{"compound": "interstitial O in amorphous In-Ga oxide (In:Ga = 3:1)", "system": "at a site where it rests at charge 0 as a peroxide ion, with O bonded to In at 2.11 Å, In at 2.13 Å, and O bonded to In at 2.12 Å, Ga at 2.14 Å", "method": "HSE06", "remark": "a learned potential made the glass; not checked against measurements, and a related check on crystals missed; a single hole may be bound too weakly; one site in one model", "charge-state transition level (−2/−1) under the CBM [eV]": 1.19, "charge-state transition level (−2/−1) referenced to the VBM [eV]": 1.06}
{"compound": "a 4-atom In cluster on monolayer WSe2", "system": "lowest form found, unreacted with the surface", "method": "HSE06+D3(BJ)//r²SCAN+rVV10", "remark": "the same calculation in r2SCAN+rVV10 missed its lab check", "energy released per atom when isolated adatoms aggregate into the cluster (positive if exothermic) [eV]": 0.70, "average energy per atom needed to remove all atoms of the cluster from the surface to vacuum as free atoms [eV]": 1.80, "splitting energy into 2-atom + 2-atom adsorbed clusters [eV]": 1.53}
{"compound": "clean TiSi2(001) with the C54 structure", "system": "reaction MoCl5 → MoCl4* + Cl* at a full inhibitor layer of acetylacetone (enol) (bound by Hacac → C5H7O2* + H*; 2.6 per nm²), 1.57 nm² surface unit cell, gas-phase pressure of 10 Pa", "method": "transition-state theory on optB88-vdW//r²SCAN+rVV10", "remark": "not checked against measurements; an unconfirmed saddle; each molecule is taken to wait as the bound ion; its electronic state is in doubt; other bonds change too; the inhibitors move aside, over an unknown barrier; the slab has a lower form; with estimated vibrations", "log10 of the back-reaction rate constant in s⁻¹ at 400 °C": 12.1}
{"compound": "amorphous InGaZnO_x (In/Ga/Zn molar ratio 2/1/2)", "system": "O atom (of a hydroxyl; neighbours In at 2.12 Å (which has 6 O), Zn at 2.15 Å (5 O), In at 2.34 Å (6 O); H at 1.005 Å; 1.0 Å from the defect) at interstitial H (charge +1; as a hydroxyl; nearest metals In at 2.5 Å, In at 2.7 Å, In at 2.8 Å, Zn at 2.8 Å and In at 2.9 Å)", "method": "r²SCAN", "remark": "not checked against measurements; a learned potential made the glass; includes a lasting rearrangement of the glass; without the cell's charged background, about 0.2 eV higher per unit of positive charge; with the core hole its sign may differ", "initial-state ΔBE(O 1s) vs. the O mean in the defect-free film [eV]": 0.42, "ΔEB(O 1s, initial state) with respect to the same site in the defect-free cell [eV]": 0.84}
{"compound": "low-density a-InGaZnO4 model with ρ = 5.24 g·cm⁻³", "system": "O atom (bonded to 1 In, 1 Ga and 1 Zn; 3.17 Å from the defect) at an O vacancy holding one H (charge +1; as H on metal; the missing O was bonded to 1 In, 1 Ga and 1 Zn; nearest metals Zn at 1.8 Å, In at 2.0 Å, Ga at 2.8 Å, Zn at 3.0 Å and Zn at 3.3 Å)", "method": "r²SCAN", "remark": "such values missed their lab check; a learned potential made the glass; the structure isn't a minimum in HSE06", "¹⁷O quadrupolar coupling constant C_Q [MHz]": 5.14, "electric field gradient asymmetry parameter": 0.36}
{"compound": "Si(100) 2×1 with both atoms of every dimer bearing one H", "system": "etch step (*Ge)2(*SiH)SiF + HF(g) → (*Ge)(*SiH)SiF2 + *GeH (HF breaking the Si-Ge back bond; Ge in place of two of the site's Si neighbours), A = 1.18 nm² per surface cell", "method": "ωB97M-V//r²SCAN+rVV10", "remark": "not checked against measurements", "adsorption energy before reaction (negative if bound) [eV]": -0.36, "energy of the product relative to the separated reactants [eV]": -0.73}
{"compound": "Ru(0001) (clean surface)", "system": "ordered monolayer of the phosphonic acid C6H7O3P (R-PO(OH)2 → RPO3H* + ½ H2, R = phenyl), 2-molecule cell, 4.54 molecules/nm²", "method": "optB88-vdW on rev-vdW-DF2 geometries", "remark": "not checked against measurements", "average reaction energy per adsorbate (uncoated surface and gas as reference, negative = favourable) [eV]": -2.62}
{"compound": "aqueous half-reaction [Ti(OH)(H2O)5]³⁺ + H⁺ + e⁻ ⇌ [Ti(H2O)6]³⁺", "method": "ωB97M-V/SMD//B3LYP-D4 with no outer waters", "remark": "this method missed its lab check; the method's mean absolute error on like measurements is 0.49 V", "standard potential E° vs. SHE [V]": 1.02}
{"compound": "aqueous [Al(C4H5NO4)(H2O)3]⁺", "system": "octahedral, singlet, ligand bound by 1 amine N and 2 carboxyl O; ligand, in any protonation state: L-aspartate", "method": "ωB97M-V/SMD//B3LYP-D4 with 12 explicit outer waters", "net intrinsic atomic orbital charge of the outer-sphere water molecules [e]": 0.36}
{"compound": "gaseous SeH(iPr)⁻", "system": "doublet, in loosely held pieces, anion of: hydrido(isopropyl)selenium", "method": "ωB97X-D3(BJ)", "remark": "the ion is at best metastable", "shortest d(Se–H) [Å]": 1.470}
{"compound": "pyrite CuTe2", "system": "r2SCAN-optimized geometry", "method": "HSE06 + Boltzmann transport with a constant mean free path", "remark": "not checked against measurements", "transverse orbital magnetoresistance ratio averaged over three axes for field times mean free path of 100 T nm [%]": 1.8, "transverse orbital magnetoresistance ratio averaged over three axes for field times mean free path of 1000 T nm [%]": 46, "orbital Δρ∥/ρ0 averaged over three axes at Bℓ = 100 T·nm [%]": 1.0, "orbital Δρ∥/ρ0 averaged over three axes at Bℓ = 1000 T·nm [%]": 12}
{"compound": "cubic In4AsP3", "space_group": "P-43m, #215", "system": "B interstitial, chemically ordered alloy", "method": "DD-RSH-CAM", "B–P nearest-neighbour bond length for charge +3 [Å]": 1.94, "B–P nearest-neighbour bond length for charge +1 [Å]": 1.74}
{"compound": "C6H6* + O* → cyclo[CCHCHCHCHCH]* + OH* on the Rh(111) surface", "method": "optB88-vdW//rev-vdW-DF2", "remark": "not checked against measurements", "surface reaction energy ΔE, each adsorbate in its own cell [eV]": 0.98}
{"compound": "monoclinic HfO2", "space_group": "P21/c", "system": "interstitial Au, charge +1, atom: Au with 6 O at 2.07 to 2.60 Å and 4 Hf at 2.65 to 2.83 Å, part of the defect", "method": "HSE06 ΔSCF on r²SCAN geometries", "remark": "such values missed their lab check, which had only other elements; the frozen core may make Au's shifts too large", "Au 4f core-level shift with respect to Au_Hf in the -3 charge state [eV]": 1.89}
{"compound": "neutral Ge atom interacting with a neutral Cs atom in vacuum", "system": "lowest-lying state found, measured from the free-atom dissociation limit", "method": "scalar-relativistic MP2", "remark": "not checked against measurements", "interaction potential at an internuclear distance of 1.3 Å [eV]": 64.11, "interaction potential at an internuclear distance of 1.4 Å [eV]": 44.44, "interaction potential at an internuclear distance of 1.5 Å [eV]": 30.81, "interaction potential at an internuclear distance of 1.6 Å [eV]": 21.34, "interaction potential at an internuclear distance of 1.8 Å [eV]": 10.17, "interaction potential at an internuclear distance of 2 Å [eV]": 4.725}
{"compound": "interstitial O in a non-crystalline In-Ga-Zn mixed oxide (In:Ga:Zn = 1:1:2 by moles of metal)", "method": "r²SCAN", "remark": "a learned potential made the glass; not checked against measurements, and a related check on crystals missed", "site-to-site standard deviation of the 0/-2 thermodynamic transition level [eV]": 0.23, "standard deviation of ε(0/-2) − E_VBM across sites [eV]": 0.24}
{"compound": "zinc-blende CdS", "system": "H substituting for S, under the most favourable growth conditions for the dopant, Δμ_H = -0.71 eV and Δμ_S = -1.61 eV relative to the elemental phases", "method": "r²SCAN with HSE06 band edges", "remark": "not checked against measurements", "E_form at the VBM (q = +1) [eV]": 0.37, "E_form at the VBM (q = -1) [eV]": 4.57, "ΔHf (EF = E_VBM + Eg/2) [eV]": 1.43}
{"compound": "monoclinic ScAl7N8", "space_group": "Cm, #8", "system": "Sb substituting for Al, chemically ordered alloy, 2a site, 4 N neighbors, mean bond length 1.91 Å", "method": "r²SCAN with HSE06 band edges", "remark": "a charge may not be stable; the host's gap may be too narrow", "charge-state transition level (+1/+2) referenced to the VBM [eV]": 2.92, "charge-state transition level (+1/+2) under the CBM [eV]": 2.42, "charge-state transition level (0/+1) referenced to the VBM [eV]": 3.04, "charge-state transition level (0/+1) under the CBM [eV]": 2.30}
{"compound": "isolated TiO2(101) slab of 4 cation layers cleaved from bulk anatase (I41/amd)", "system": "both faces substituted, each with 2 × (NH instead of O) per 39 Å², 2×1 cell", "method": "LDA on r²SCAN+rVV10 geometries", "remark": "not checked against measurements", "surface energy γ (mean of both faces, relative to the crystal and free NH3 and H2O at 0 K) [J/m2]": 1.5, "ΔE per O → NH substitution vs. the bare slab (NH3 in, H2O out, negative if favorable) [eV]": 0.841}
{"compound": "the reaction Ni(tmeda)* → Ni(CH3N(CH2)CH2CH2N(CH3)CH3)* + H* on Al/Ni-terminated NiAl(110)", "system": "tmeda: tetramethylethylenediamine", "method": "r²SCAN+rVV10//rev-vdW-DF2", "remark": "the same calculation in rev-vdW-DF2 missed its lab check; the barrier may be too low, as DFT didn't follow the whole path", "energy barrier for the surface reaction from the adsorbed initial state [eV]": 0.96}
{"compound": "polar orthorhombic Hf0.5Zr0.5O2 (space group 29) with a cation-site Te fraction of 12.5%", "system": "zero stress, single Hf14Zr14Te4O64 SQS, homogeneous polarization switching via Pbcm, O ions crossing the cation planes", "method": "LDA", "remark": "not checked against measurements", "energy barrier to polarisation reversal, ΔEb [meV per formula unit]": 166.2, "energy difference between the reversed and initial states at fixed dopant positions [meV per formula unit]": 0.1, "c-axis spontaneous polarization, half the polarization change on switching [μC/cm²]": 74.1}
{"compound": "the gas-phase reaction [WO2Cl2]2 → 2 WO2Cl2", "method": "ωB97M(2)//PBE0-D3(BJ)", "remark": "not checked against measurements", "298 K dissociation enthalpy [kJ/mol]": 48.8}
{"compound": "wurtzite GaN containing 4.17 at.% boron relative to total cations", "system": "film orientation (0001), -2% biaxial strain, single quasi-random Ga46B2N48 supercell, mono-domain", "method": "r²SCAN+rVV10", "remark": "this method missed its lab check", "piezoelectric strain coefficient d33,f of a clamped thin film, normal to the film plane [pm/V]": 1.10}
{"compound": "cubic Mo3Si", "space_group": "Pm-3n, #223", "measured": "formation enthalpy -125.2 kJ/mol (single crystal, 298 K)", "method": "PBEsol on rescaled r²SCAN geometries", "formation energy [eV atom⁻¹]": -0.4}
{"compound": "Al(CH3)2ClF(a) → Al(CH3)2Cl(a) + F(a) on the Al-terminated (100) face of RuAl", "method": "harmonic transition-state theory on RPBE//rev-vdW-DF2", "log10 kf(200 °C) in s⁻¹": 3.2, "log10 kf(300 °C) in s⁻¹": 4.5, "log10 kf(400 °C) in s⁻¹": 5.5, "log10(k_rev/s⁻¹) at 300 °C, per site at unit coverages": 8.9}
{"compound": "bcc W(001)/F/bcc W(001) junction with 8.3 F atoms per nm²", "system": "lower layer first, close-packed rows parallel", "method": "PBEsol", "remark": "the same calculation in r2SCAN missed its lab check; an idealized interface", "work of separation along the weakest cleavage plane [J/m2]": 3.00}
{"compound": "zinc-blende SiGe", "space_group": "F-43m", "system": "interstitial H next to interstitial O, an ordered alloy, charge -1, Cs symmetry, atom: the defect's O, with 1 Si and 1 Ge as neighbours", "method": "r²SCAN", "angle at the oxygen atom between its bonds to Si and Ge [degrees]": 121}
{"compound": "sinoite (Si2N2O)", "system": "Cu substituting for Si, charge 0, spin 3/2, about C1 symmetry, nucleus: N with 2 Si at 1.68 to 1.69 Å and 1 Cu at 1.87 Å, 1.87 Å from the atom with the most spin", "method": "PBEsol on HSE06 geometries", "¹⁴N isotropic hyperfine coupling constant [MHz]": 7.61, "axial part b of the ¹⁴N hyperfine interaction (A∥ = a_iso + 2b) [MHz]": 3.48, "e²Qq/h (¹⁴N) [MHz]": -1.64, "net spin within the atom's Voronoi cell [electrons]": 0.315}
{"compound": "the gas-phase ligand exchange MoO2F2 + AlH(CH3)2 → MoH(O)2F + Al(CH3)2F", "method": "CCSD(T)//ωB97X-D3(BJ)", "remark": "not checked against measurements; its basis overbinds saddles with such heavy atoms, so the barrier is probably too low", "enthalpy of the singlet transition state for step 2 of 2 relative to the separated reactants at 298 K [kJ/mol]": -122.9}
{"compound": "gaseous CuH(dmap)", "system": "name: (1-dimethylamino-2-propoxo)hydridocopper", "method": "ωB97X-D3(BJ)", "zero-point vibrational energy (ZPVE) [eV]": 4.920}
{"compound": "gaseous Ga(NEt2)3", "system": "name: tris(diethylamido)gallium", "method": "ωB97M-V//ωB97X-D3(BJ)", "Ga 4p weight in the excess-electron MO of the relaxed anion [%]": 41, "N 2p weight in the excess-electron MO of the relaxed anion [%]": 23, "Ga 4s weight in the excess-electron MO of the relaxed anion [%]": 20, "H 1s weight in the excess-electron MO of the relaxed anion [%]": 5, "C 2p weight in the excess-electron MO of the relaxed anion [%]": 4, "contribution from outside the free atoms' occupied shells to the extra electron's orbital in the optimised anion [%]": 4}
{"compound": "polar Pca2₁ phase of HfO2 with 3.12 cat.% Ca and compensating vacancies on 1.56% of O sites", "system": "epitaxial constraint: polar phase (001), biaxial strain -2%, orientation of lowest energy for this phase, 1 SQS, Hf31CaO63", "method": "r²SCAN", "remark": "not checked against measurements", "pseudocubic lattice parameter, shortest axis [Å]": 4.933, "intermediate axis length of the pseudocubic unit cell [Å]": 5.146, "maximum pseudocubic lattice parameter [Å]": 5.272}